Computed values

Crystal	System	Functional	Remark	Result
unsupported (111) nanosheet comprising 5 cationic layers of orthorhombic Pca21-HfO2	polar axis c, with 1 × (O replaced by 2 Cl) on each face per 45 Å² cell	r²SCAN+rVV10	not checked against measurements	mid-film polar off-centering as a proportion of bulk, measured along the bulk off-centering direction 71 %; magnitude of the in-plane cation off-centering relative to the anions at the slab center 0.205 Å; u_cation − u_anion at the slab center, projected on the normal pointing to the positive face 0.063 Å
V_O in low-density a-InGaZnO4 (5.24 g/cm³)	168-atom sample no. 3	DD-PBE0	a learned potential made the glass; not checked against measurements; corrected for the glass's own relaxation	EC − ε(+2/0) with each charge state at its lowest-energy site 0.34 eV